We ran DFT-r2SCAN on cubic V2MoRe (Fm-3m, #225) and found that its volumetric mass density is 11.38 g/cm3, its signed distance to the hull of all other phases (positive above) is -12 meV atom⁻¹, its cohesive energy per atom is 5.90 eV/atom and its electronic density of states at the Fermi level N(E_F) is 0.46 per eV per atom. We ran DFT-r2SCAN on tetragonal Ta2ZnGa2Al3 (P-4m2, #115) and found that its volumetric mass density is 8.71 g/cm3, its signed distance to the hull of all other phases (positive above) is 58 meV atom⁻¹, its cohesive energy per atom is 4.49 eV/atom and its electronic density of states at the Fermi level N(E_F) is 0.23 per eV per atom. We ran r2SCAN+rVV10 on orthorhombic germanium selenide (GeSe) (Cmcm, #63) and found that its volumetric mass density is 5.54 g/cm3, its signed distance to the hull of all other phases (positive above) is 79 meV atom⁻¹ and its cohesive energy per atom is 3.54 eV/atom. Experiment gives GeSe (Pnma) a density of 5.6 g/cm³ and a cohesive energy of 642 kJ/mol (heats of formation). We ran r2SCAN+rVV10 on tetragonal CdBeTe2 (I-42d, #122) and found that its volumetric mass density is 5.63 g/cm3, its signed distance to the hull of all other phases (positive above) is 18 meV atom⁻¹ and its cohesive energy per atom is 3.03 eV/atom. When monoclinic Ca2La3N4 (C2/m, #12) is calculated with optB86b-vdW, the volumetric mass density is 5.22 g/cm3, the signed distance to the hull of all other phases (positive above) is 28 meV atom⁻¹ and the electronic density of states at the Fermi level N(E_F) is 0.21 per eV per atom. We ran r2SCAN+U on clinopyroxene MgGeO3 (C2/c) and found that its volumetric mass density is 4.43 g/cm3 and its signed distance to the hull of all other phases (positive above) is -8 meV atom⁻¹. Experiment gives MgGeO3 (ilmenite, R-3) a density of 4.97 g/cm³. When La3PtSi2 (Pnma) is calculated with DFT-r2SCAN, the volumetric mass density is 6.88 g/cm3, the signed distance to the hull of all other phases (positive above) is 21 meV atom⁻¹, the cohesive energy per atom is 5.42 eV/atom and the electronic density of states at the Fermi level N(E_F) is 0.46 per eV per atom. We ran DFT-r2SCAN on monoclinic CrTiVS4 (Cm, #8) and found that its volumetric mass density is 3.88 g/cm3, its signed distance to the hull of all other phases (positive above) is 32 meV atom⁻¹ and its cohesive energy per atom is 4.85 eV/atom.